Simulation summary

When NiFe3O6 [Cmmm] (-4.5% uniaxial strain along [001], other dimensions held) is calculated with r2SCAN, the calculated band gap is 0.0 eV.
When hexagonal Sc₃Ir₂Ag₃ [P6̄2m] is calculated with MACE-MPA-0 (machine-learned potential), the compression modulus is 91 GPa.
When tetragonal KHBr₂ [I4/mcm] (+3% [001]/[100] shear strain) is calculated with BEEF-vdW, the CBM effective mass is 0.38 m₀.
We ran r2SCAN on tetragonal Ti₁₂Cu₃Ni [I4/mmm] and found that its unit-cell parameter a is 5.787 Å, its lattice parameter c is 14.86 Å, its density ρ is 5.496 g/cm^3, its average nearest-neighbor distance is 2.708 Å, its minimum distance from Ni to its nearest neighbors is 2.651 Å and its distance from Ni to its farthest first-shell neighbor is 2.894 Å.
We ran MEAM (force field) on L12 PtNi3 [Pm-3m] (+1% biaxial strain in the (111) plane) and found that its E(ε) − E(0) is 2.795 meV per atom and its average in-plane stress (tensile positive) is 3.643 GPa.
When YbPdAs [P-62m] (at 6 GPa) is calculated with r2SCAN, the density ρ is 10.99 g/cm^3.
When hexagonal Nd₃Pt₂In₃ [P6̄2m] is calculated with PBEsol+SOC, the maximum spin magnetic moment on a single atom is 2.994 μ_B and the highest atom-resolved orbital moment m_L in absolute value is 2.197 μ_B.
We ran r²SCAN+D3(BJ) on monoclinic ordered Al₀.₅Ga₀.₅Se [Cm] (in the unit cell of AlGaTe₂) and found that its CBM effective mass is 0.19 m₀.
We ran HISS on trigonal Co₃CuAl₄ [P3m1] and found that its calculated band gap is 0.0 eV.
When gamma''-NbNi3 [I4/mmm] is calculated with vdW-DF-cx, the mean density of states in a window of roughly ±0.2 eV centred on E_F is 0.427 states/eV per atom and the mean Fermi velocity ⟨v_F⟩ is 3.974 10⁵ m/s.
We ran HSE06+BSE on monoclinic indium disilicate [C2/m] (uniaxial ε_[001] = +1.6%, ε_⊥ = 0) and found that its refractive index at 589 nm including excitonic effects is 1.898.
We ran LMBJ on trigonal Mg₂BeCd₃Se₆ [P3m1] and found that its CBM effective mass is 0.24 m₀.
When triclinic C₁₀H₂F₄O₂S [P1̄] is calculated with rVV10, the formation energy from the elements is -0.5 eV per atom.
When monoclinic ZrMo₂SnSe₈ [P2/m] is calculated with v2-sregTM, the mean density of states in a window of roughly ±0.4 eV centred on E_F is 0.450 states/eV per atom.
We ran GW (G₀W₀@HSE06) on monoclinic ordered In₀.₆₂₅Al₀.₁₂₅Ga₀.₂₅P₀.₁₂₅As₀.₈₇₅ [Pm] (-4.5% (100) biaxial strain) and found that its calculated min. direct gap is 0.864 eV.
We ran r2SCAN on orthorhombic ordered Hf₂In₀.₅Ga₀.₅ [Cmmm] and found that its unit-cell parameter a is 4.820 Å, its unit-cell parameter b is 10.71 Å, its lattice parameter c is 4.824 Å, its density ρ is 11.98 g/cm^3, its average nearest-neighbor distance is 2.973 Å and its minimum distance from In to its nearest neighbors is 2.974 Å.
We ran AM05 on PdPtAgZn [I4/mmm] and found that its mean density of states in a window of roughly ±0.2 eV centred on E_F is 0.348 states/eV per atom.
We ran r2SCAN on cubic Li₃SO₄F [P4̄3m] (remark: doubtful) and found that its harmonic mean of the directional hole effective masses is 4.392 m₀.
When H6InGaN2F6 [Cm] (+2% biaxial strain in the (001) plane) is calculated with HSE06@PBE, the calculated min. direct gap is 6.746 eV.
We ran r2SCAN on trigonal InGa₅AsBi₅ [P3m1] and found that its V/N is 31 Å3/atom.
When Ni8As2P [C2/m] (-1.6% biaxial strain in the (001) plane) is calculated with HISS, the mean density of states in a window of roughly ±0.4 eV centred on E_F is 0.288 states/eV per atom.
We ran HSE06 on hexagonal yttrium monotelluride [P6̄m2] and found that its calculated band gap is 0.0 eV. When YTe (Fm-3m) is measured, the band gap is 0 eV (a metal, no gap).
We ran PBEsol on tetragonal Co₄Ni₃ [I4/mmm] and found that its mean density of states in a window of roughly ±0.2 eV centred on E_F is 1.119 states/eV per atom, its near-E_F spin polarization is -72.65 % and its maximum spin magnetic moment on a single atom is 1.623 μ_B.
We ran MACE-MPA-0 (machine-learned potential) on rhombohedral CaPb₂ [R3̄m] and found that its compression modulus is 28 GPa.